orthorhombic Pd₆Zn₅Sb in Cmmm, no. 65 | r2SCAN | volume: 15 Å³/atom
Ba2SrAs in R3m | r2SCAN+rVV10 | volume: 53 Å³/atom